With r2SCAN, we obtain for triclinic TiSn4O10 [P-1] a C11 of 265 GPa, a C12 of 172 GPa, a C13 of 163 GPa, a C22 of 320 GPa, a C23 of 149 GPa and a C33 of 390 GPa.
Calculations on triclinic Ag4CoF7 [P-1] with r2SCAN+U yield a C24 of 3.6 GPa, a C25 of 2.1 GPa, a C26 of 2.4 GPa, a C34 of -6.9 GPa, a C35 of 8.5 GPa and a C36 of 0.4 GPa.
Calculations on monoclinic Ca3CoIrO6 [C2/c] with r2SCAN+U yield a C11 of 199 GPa, a C12 of 92.1 GPa, a C13 of 90.5 GPa, a C22 of 193 GPa, a C23 of 79.2 GPa and a C33 of 236 GPa.
With r2SCAN, we obtain for triclinic Eu8In3 [P-1] a C44 of 13.2 GPa, a C55 of 15.6 GPa, a C66 of 15.6 GPa, a C14 of 0.9 GPa, a C15 of -2.0 GPa and a C16 of 0.4 GPa.